Calculated properties

Q: What does r²SCAN give for La2MgZnSe5 in Cmc2_1 (remark: signs depend on the cell's orientation)?
A: The piezoelectric charge constant (d15) is 0.7 pC/N, the piezoelectric charge constant (d24) is 4.4 pC/N, the piezoelectric charge constant (d31) is -0.4 pC/N, the piezoelectric charge constant (d32) is 3.9 pC/N and the piezoelectric charge constant (d33) is -0.6 pC/N.

Task: estimate the r²SCAN result for Cd5(BO3)3F in Cm (remark: signs depend on the cell's orientation).
Answer: piezoelectric charge constant (d31) 2.9 pC/N, piezoelectric charge constant (d32) 9.0 pC/N, piezoelectric charge constant (d33) -6.0 pC/N and piezoelectric charge constant (d35) -5.4 pC/N

Task: estimate the r²SCAN result for BaSc2O(BO3)2 in R32 (remark: signs depend on the cell's orientation).
Answer: piezoelectric charge constant (d11) 4.9 pC/N and piezoelectric charge constant (d14) -15.4 pC/N

Q: What does r2SCAN+U and HSE06 give for BiCrTiO6 in P42nm (remark: signs depend on the cell's orientation)?
A: The piezoelectric charge constant (d15) is -8.2 pC/N, the piezoelectric charge constant (d31) is -2.0 pC/N and the piezoelectric charge constant (d33) is 2.0 pC/N.

Task: estimate the r²SCAN result for BeZnGe2As4 in I-4 (remark: signs depend on the cell's orientation).
Answer: piezoelectric charge constant (d14) -2.0 pC/N, piezoelectric charge constant (d15) 0.4 pC/N, piezoelectric charge constant (d31) 0.4 pC/N and piezoelectric charge constant (d36) -2.3 pC/N

Q: What does r²SCAN give for Cu2In2TeS3 in C2 (remark: signs depend on the cell's orientation)?
A: The piezoelectric charge constant (d34) is -2.5 pC/N and the piezoelectric charge constant (d36) is -1.6 pC/N.

Task: estimate the r2SCAN and HSE06 result for Dy3BeCrS7 in P6_3 (remark: signs depend on the cell's orientation).
Answer: piezoelectric charge constant (d14) -1.0 pC/N, piezoelectric charge constant (d15) 5.9 pC/N, piezoelectric charge constant (d31) 1.7 pC/N and piezoelectric charge constant (d33) -6.7 pC/N

Q: What does r2SCAN+U and HSE06 give for CoV5O12 in P1 (remark: signs depend on the cell's orientation)?
A: The piezoelectric charge constant (d31) is 0.7 pC/N, the piezoelectric charge constant (d32) is 0.9 pC/N, the piezoelectric charge constant (d33) is -3.2 pC/N, the piezoelectric charge constant (d34) is 1.5 pC/N, the piezoelectric charge constant (d35) is -0.6 pC/N and the piezoelectric charge constant (d36) is 0.5 pC/N.